Computed values

rSCAN predicts that Ag5SbO4Se (space group P4/nmm) (remark: doubtful: the gap is so narrow that the bands may be crossed or inverted) has a calculated smallest direct gap of 0.440 eV.
BLYP gives Pd9AuSn2 (space group P4/mmm) a density of states within about 0.4 eV of the Fermi level of 0.739 states/eV per atom.
PBEsol gives EuAuAg (space group C2/m) a formation energy of -0.55 eV per atom.
revTPSS gives CO2 (space group P42/mnm) (at 2 GPa) (remark: doubtful) a hole mass (harmonic mean over directions) of 2.680 m_e.
r2SCAN predicts that LaIn2BiSe4 (space group P2/m) (+2.4% biaxial strain in the (010) plane) has a volume of 31.6 Å³ per atom.
LDA predicts that Na3BrI2 (space group Imm2) (remark: doubtful: it includes the strain energy of another functional's geometry) has a formation energy of -1.51 eV per atom.
r2SCAN gives Nb4Ta3Mo2 (space group P-3m1) (remark: doubtful) a density of states within about 0.2 eV of the Fermi level of 0.991 states/eV per atom.
HSE06 predicts that LaLiCdAs2 (space group P3m1) (+0.75% biaxial strain in the (0001) plane) has a volume of 24.2 Å³ per atom.
r2SCAN gives IrNiSi4 (space group R-3m) (-0.8% uniaxial strain along [0001]) a lattice constant a of 3.927 Å, a lattice constant c of 19.07 Å, a density of 7.105 g/cm³, a mean distance to the nearest neighbour of 2.359 Å, a shortest distance from Si to its first shell of neighbours of 2.322 Å and a longest distance from Si to its first shell of neighbours of 2.768 Å.
PET-OMat-S (machine-learned potential) gives Zr2TiWN4 (space group C2/m) (-0.5% biaxial strain in the (100) plane) an energy relative to the unstrained cell of 0.676 meV/atom and a mean in-plane stress, positive in tension of -1.974 GPa.
LDA predicts that CdNi2Br6 (space group P-31m) (remark: doubtful) has an electron effective mass of 1.60 electron masses.
HSE06 gives Fe4MnRuPt4Ni2 (space group P4mm) (remark: doubtful) a formation energy of -0.38 eV per atom.
HISS predicts that Zr4CoSe8 (space group C2/m) has a calculated band gap of 0.00 eV.
GW (G₀W₀@PBEsol) gives Li2RhGa (space group F-43m) (+2.4% biaxial strain in the (001) plane) a density of states within about 0.2 eV of the Fermi level of 0.347 states/eV per atom and a mean Fermi velocity of 7.349 10⁵ m/s.
HSE06+BSE predicts that CaGaNO (space group Pca21) has a refractive index at 589 nm of 2.175.
r2SCAN gives VPd3 (space group Pm-3m) (-0.5% biaxial strain in the (001) plane) (remark: doubtful: the run may have ended in a false, metastable or unconverged electronic or spin state) a density of states within about 0.2 eV of the Fermi level of 1.111 states/eV per atom, a mean Fermi velocity of 2.314 10⁵ m/s, a spin polarisation near the Fermi level of 78.92 %, an energy relative to the unstrained cell of -0.415 meV/atom and a mean in-plane stress, positive in tension of -1.325 GPa.
r2SCAN gives Y3Au2Ag3 (space group P-62m) a formation energy of -0.60 eV per atom.
PBEsol+SOC predicts that PdCu2Zn2 (space group R-3m) has a volume of 12.8 Å³ per atom.
r2SCAN predicts that Ta4Ni (space group Fmmm) has a volume of 16.6 Å³ per atom.
r2SCAN gives Sc4PtNi2Al (space group R-3m) an elastic constant C33 of 166.8 GPa, an elastic constant C44 of 38.78 GPa, a Poisson's ratio (Hill average) of 0.336, a longitudinal speed of sound in a polycrystal of 5.145 km/s, a transverse speed of sound in a polycrystal of 2.560 km/s and an elastic Debye temperature of 331.2 K.
PBEsol+D3 predicts that indium sulfide (In2S3) (space group Cc) (-4.5% uniaxial strain along [010]) has a hole mass (harmonic mean over directions) of 1.187 m_e.
BEEF-vdW predicts that CrPt3Te8 (space group C2/m) has a density of states within about 0.4 eV of the Fermi level of 0.334 states/eV per atom, a spin polarisation near the Fermi level of -0.71 % and a largest spin moment on one atom of 2.885 μB.
r2SCAN predicts that SrBaSb (space group I4/mmm) (on the lattice of SrCaSb) has a density of states within about 0.2 eV of the Fermi level of 0.382 states/eV per atom.
PBEsol gives lutetium(III) selenide (Lu2Se3) (space group R-3) (on the lattice of Sc2Se3) an electron effective mass of 0.41 electron masses.